First-principles data

Calculations on Mo at the Y position (Mo_Y) in YAG (yttrium aluminium garnet) (Ia3̄d) (with the pure elements as reservoirs) with rev-vdW-DF2 with HSE06 band edges (remark: not checked against measurements) yield a midgap formation energy of 6.43 eV and a q minimizing the formation energy E_f(q) at E_F = E_g/2 above the VBM of 1 e.
With HSE06, we obtain for Ti at the Nb position (Ti_Nb) in ferroelectric lithium metaniobate (R3c) (with the pure elements as reservoirs) (remark: a hybrid suits this metal reservoir poorly; not checked against measurements) a midgap formation energy of 0.26 eV, a q minimizing the formation energy E_f(q) at E_F = E_g/2 above the VBM of -1 e and a defect formation energy ΔH_D,q (q = -1, E_F = E_V) of 2.88 eV.
Calculations on H at the O position (H_O) in rhombohedral yttrium oxide fluoride (R3̄m) (with the pure elements as reservoirs) with HSE06 (remark: not checked against measurements) yield a midgap formation energy of 3.88 eV, a q minimizing the formation energy E_f(q) at E_F = E_g/2 above the VBM of 1 e, a defect formation energy ΔH_D,q (q = +1, E_F = E_V) of 0.56 eV and a defect formation energy ΔH_D,q (q = -1, E_F = E_V) of 11.86 eV.
With rev-vdW-DF2 with HSE06 band edges, we obtain for a Ni interstitial (Niᵢ) in ordered In₀.₇₅Al₀.₂₅As (P4̄3m) (an ordered alloy, with the pure elements as reservoirs) (remark: a lower state may be missing; not checked against measurements) a midgap formation energy of 1.30 eV and a q minimizing the formation energy E_f(q) at E_F = E_g/2 above the VBM of 0.00 e.
With HSE06, we obtain for As at the Si position (As_Si) in zinc-blende Ge₀.₅Si₀.₅ (with the pure elements as reservoirs) (remark: not checked against measurements) a midgap formation energy of 0.31 eV, a q minimizing the formation energy E_f(q) at E_F = E_g/2 above the VBM of 1 e, a defect formation energy ΔH_D,q (q = +1, E_F = E_V) of -0.24 eV and a defect formation energy ΔH_D,q (q = 0, E_F = E_V) of 0.85 eV.
Calculations on Cr on Mo's site in 2H-MoSe2 (P63/mmc) (with the pure elements as reservoirs) with rev-vdW-DF2 with HSE06 band edges (remark: a lower state may be missing; not checked against measurements) yield a midgap formation energy of 0.64 eV and a q minimizing the formation energy E_f(q) at E_F = E_g/2 above the VBM of 0.00 e.
Calculations on Si on Ca's site in CaF2 (Fm-3m) (with the pure elements as reservoirs) with HSE06 (remark: not checked against measurements) yield a midgap formation energy of 4.09 eV, a q minimizing the formation energy E_f(q) at E_F = E_g/2 above the VBM of 2 e, a defect formation energy ΔH_D,q (q = +2, E_F = E_V) of -5.35 eV, a defect formation energy ΔH_D,q (q = 0, E_F = E_V) of 7.30 eV and a defect formation energy ΔH_D,q (q = -1, E_F = E_V) of 15.19 eV.
Calculations on Zn at the Si position (Zn_Si) in 4H-carborundum (P6₃mc) (on the 2b site with 4 C neighbours at a mean 1.89 Å, with the pure elements as reservoirs) with r2SCAN with HSE06 band edges (remark: not checked against measurements) yield a midgap formation energy of 3.92 eV and a q minimizing the formation energy E_f(q) at E_F = E_g/2 above the VBM of -2 e.
With HSE06, we obtain for Zr on B's site in Al7BN8 (Cm) (an ordered alloy, with the pure elements as reservoirs) (remark: a hybrid suits this metal reservoir poorly; not checked against measurements) a midgap formation energy of -2.37 eV, a q minimizing the formation energy E_f(q) at E_F = E_g/2 above the VBM of 1 e, a defect formation energy ΔH_D,q (q = +1, E_F = E_V) of -4.90 eV, a defect formation energy ΔH_D,q (q = 0, E_F = E_V) of -0.82 eV, a defect formation energy ΔH_D,q (q = -1, E_F = E_V) of 4.12 eV and a defect formation energy ΔH_D,q (q = -2, E_F = E_V) of 9.11 eV.
With rev-vdW-DF2 with HSE06 band edges, we obtain for a Mn interstitial (Mnᵢ) in hexagonal boron nitride (with the pure elements as reservoirs) (remark: a lower state may be missing; not checked against measurements) a midgap formation energy of 3.80 eV and a q minimizing the formation energy E_f(q) at E_F = E_g/2 above the VBM of 1 e.
With r2SCAN with HSE06 band edges, we obtain for interstitial Ar in cubic Y2O3 (Ia-3) (with the pure elements as reservoirs) (remark: a lower state may be missing; not checked against measurements) a midgap formation energy of 4.24 eV and a q minimizing the formation energy E_f(q) at E_F = E_g/2 above the VBM of 0.00 e.
With HSE06, we obtain for Ga at the Te position (Ga_Te) in alpha-tellurium(IV) oxide (P4₁2₁2) (with the pure elements as reservoirs) (remark: not checked against measurements) a midgap formation energy of -1.67 eV, a q minimizing the formation energy E_f(q) at E_F = E_g/2 above the VBM of -1 e and a defect formation energy ΔH_D,q (q = -1, E_F = E_V) of 0.44 eV.
With rev-vdW-DF2 with HSE06 band edges, we obtain for an As interstitial (Asᵢ) in ordered Hf₀.₅Zr₀.₅O₂ (P2₁) (an ordered alloy, with the pure elements as reservoirs) (remark: a lower state may be missing; not checked against measurements) a midgap formation energy of 6.38 eV and a q minimizing the formation energy E_f(q) at E_F = E_g/2 above the VBM of 1 e.
With HSE06, we obtain for La on Al's site in zinc-blende AlAs (F-43m) (with the pure elements as reservoirs) (remark: a hybrid suits this metal reservoir poorly; not checked against measurements) a midgap formation energy of 0.32 eV, a q minimizing the formation energy E_f(q) at E_F = E_g/2 above the VBM of 0.00 e, a defect formation energy ΔH_D,q (q = +1, E_F = E_V) of -0.07 eV and a defect formation energy ΔH_D,q (q = 0, E_F = E_V) of 0.32 eV.
With r2SCAN with HSE06 band edges, we obtain for a B interstitial (Bᵢ) in rhombohedral barium titanium oxide (with the pure elements as reservoirs) (remark: a lower state may be missing; not checked against measurements) a midgap formation energy of -1.66 eV and a q minimizing the formation energy E_f(q) at E_F = E_g/2 above the VBM of 3 e.
Calculations on Be at the Mg position (Be_Mg) in B1 magnesium monoxide (with the pure elements as reservoirs) with rev-vdW-DF2 with HSE06 band edges (remark: not checked against measurements) yield a midgap formation energy of 1.53 eV and a q minimizing the formation energy E_f(q) at E_F = E_g/2 above the VBM of 0.00 e.